Calculated properties

r²SCAN run on FeMnTiGe (No. 216), (100) face, TiGe termination above MnFe and, on the other side, MnFe termination above TiGe finished: surface energy averaged over both terminations = 1.65 J/m², tensile surface stress averaged over both faces and all in-plane directions = 2.8 N/m
r²SCAN run on TiAl2O5 (No. 36), (010) face, O termination above O and Ti finished: surface formation energy = 1.47 J/m²